Sr8S2Te5Se (space group Immm) / HSEsol (remark: doubtful: it includes the strain energy of another functional's geometry) / enthalpy of mixing ΔH_mix from the Cmmm end members Sr4SSe3 and Sr4STe3 22.73 meV per atom